Calculated properties

Within r2SCAN+rVV10, a free-standing (112) film of 10 cation layers cut from tetragonal (P42/nmc) ZrO2 (indexed on a 3.6 × 3.6 × 5.2 Å cell, bare) (remark: not checked against measurements) is found to have an average net cation charge from Bader analysis in cation layer 1 from the surface, mean of both surfaces of 2.60 e, an average net cation charge from Bader analysis in cation layer 2 from the surface, mean of both surfaces of 2.66 e, an average net cation charge from Bader analysis in cation layer 3 from the surface, mean of both surfaces of 2.69 e, an average net cation charge from Bader analysis in cation layer 4 from the surface, mean of both surfaces of 2.68 e and an average net cation charge from Bader analysis in cation layer 5 from the surface, mean of both surfaces of 2.69 e.

Within r2SCAN+rVV10, a freestanding HfO2 membrane with (101) faces and 8 cation layers, derived from the polar oIII polymorph (Pca2_1) (clean slab at +3% equibiaxial strain, polar axis along [001]) (remark: not checked against measurements; it may have no barrier to the lower form; only metastable) is found to have a mean cation q_Bader (cation layer 1 from the +P face) of 2.55 e, a mean cation q_Bader (cation layer 2 from the +P face) of 2.64 e, a mean cation q_Bader (cation layer 3 from the +P face) of 2.65 e, a mean cation q_Bader (cation layer 4 from the +P face) of 2.66 e, a mean cation q_Bader (cation layer 5 from the +P face) of 2.66 e and a mean cation q_Bader (cation layer 6 from the +P face) of 2.68 e.

a freestanding Hf0.5Zr0.5O2 membrane with (101) faces and 8 cation layers, derived from the polar oIII polymorph (Pca2_1) (c-axis polarization, alternating hafnium and zirconium planes, uptake of 1 NH2⁻ per 37 Å² on the positive face and as many H⁺ on the negative face) was studied in r2SCAN+rVV10 (remark: not checked against measurements), where its mean cation q_Bader (cation layer 1 from the +P face) equals 2.60 e, its mean cation q_Bader (cation layer 2 from the +P face) equals 2.64 e, its mean cation q_Bader (cation layer 3 from the +P face) equals 2.67 e, its mean cation q_Bader (cation layer 4 from the +P face) equals 2.67 e, its mean cation q_Bader (cation layer 5 from the +P face) equals 2.67 e and its mean cation q_Bader (cation layer 6 from the +P face) equals 2.67 e.

a freestanding (100)-oriented film of θ-phase Al2O3 (C2/m, 4 cation layers thick) (indexing cell: 11.8 × 2.9 × 5.6 Å, adsorbates: none) was studied in r2SCAN+rVV10 (remark: not checked against measurements), where its average net cation charge from Bader analysis in cation layer 1 from the surface, mean of both surfaces equals 2.50 e and its average net cation charge from Bader analysis in cation layer 2 from the surface, mean of both surfaces equals 2.51 e.

an isolated MgO(110) slab of 10 cation planes built from the B1 (Fm-3m) phase (uncapped, biaxial strain: +2%) was studied in r2SCAN+rVV10 (remark: not checked against measurements), where its average net cation charge from Bader analysis in cation layer 1 from the surface, mean of both surfaces equals 1.66 e, its average net cation charge from Bader analysis in cation layer 2 from the surface, mean of both surfaces equals 1.67 e, its average net cation charge from Bader analysis in cation layer 3 from the surface, mean of both surfaces equals 1.68 e, its average net cation charge from Bader analysis in cation layer 4 from the surface, mean of both surfaces equals 1.67 e and its average net cation charge from Bader analysis in cation layer 5 from the surface, mean of both surfaces equals 1.67 e.

Within r2SCAN+rVV10, a free-standing (112) film of 6 cation layers cut from anatase (I41/amd) TiO2 (with 3 H2O taken up on each face per 29 Å² cell) (remark: not checked against measurements) is found to have an average net cation charge from Bader analysis in cation layer 1 from the surface, mean of both surfaces of 2.32 e, an average net cation charge from Bader analysis in cation layer 2 from the surface, mean of both surfaces of 2.36 e and an average net cation charge from Bader analysis in cation layer 3 from the surface, mean of both surfaces of 2.36 e.

Within r2SCAN+rVV10, an isolated GaN(110) slab of 16 cation planes built from the B1 (Fm-3m) phase (no adsorbates) (remark: not checked against measurements) is found to have an average net cation charge from Bader analysis in cation layer 1 from the surface, mean of both surfaces of 1.51 e, an average net cation charge from Bader analysis in cation layer 2 from the surface, mean of both surfaces of 1.59 e, an average net cation charge from Bader analysis in cation layer 3 from the surface, mean of both surfaces of 1.60 e, an average net cation charge from Bader analysis in cation layer 4 from the surface, mean of both surfaces of 1.65 e, an average net cation charge from Bader analysis in cation layer 5 from the surface, mean of both surfaces of 1.73 e and an average net cation charge from Bader analysis in cation layer 6 from the surface, mean of both surfaces of 1.74 e.

Within r2SCAN+rVV10, a free-standing (100) film of 3 cation layers cut from β (C2/m) Ga2O3 (indexed on a 12.2 × 3.0 × 5.8 Å cell, bare) (remark: not checked against measurements) is found to have a cation Bader charge averaged over cation layer 1 (layer 1 at the face with the higher vacuum level) of 1.91 e, a cation Bader charge averaged over cation layer 2 (layer 1 at the face with the higher vacuum level) of 1.96 e and a cation Bader charge averaged over cation layer 3 (layer 1 at the face with the higher vacuum level) of 1.92 e.

a freestanding (100)-oriented cubic fluorite CeO2 (Fm-3m) film 6 cation layers thick (adsorbate density 3 H2O/29 Å² on each face) was studied in r2SCAN+rVV10 (remark: not checked against measurements; some molecules are loosely bound and turn easily; sensitive to the arrangement of H), where its cation Bader charge averaged over cation layer 1 (layer 1 at the face with the higher vacuum level) equals 2.43 e, its cation Bader charge averaged over cation layer 2 (layer 1 at the face with the higher vacuum level) equals 2.38 e, its cation Bader charge averaged over cation layer 3 (layer 1 at the face with the higher vacuum level) equals 2.38 e, its cation Bader charge averaged over cation layer 4 (layer 1 at the face with the higher vacuum level) equals 2.38 e, its cation Bader charge averaged over cation layer 5 (layer 1 at the face with the higher vacuum level) equals 2.38 e and its cation Bader charge averaged over cation layer 6 (layer 1 at the face with the higher vacuum level) equals 2.43 e.

a free-standing (11-20) film of 8 cation layers cut from hexagonal (P-3m1) La2O3 (indexing cell: 3.9 × 3.9 × 6.1 Å, adsorbates: none) was studied in r2SCAN+rVV10 (remark: not checked against measurements), where its average net cation charge from Bader analysis in cation layer 1 from the surface, mean of both surfaces equals 2.03 e, its average net cation charge from Bader analysis in cation layer 2 from the surface, mean of both surfaces equals 2.08 e, its average net cation charge from Bader analysis in cation layer 3 from the surface, mean of both surfaces equals 2.08 e and its average net cation charge from Bader analysis in cation layer 4 from the surface, mean of both surfaces equals 2.08 e.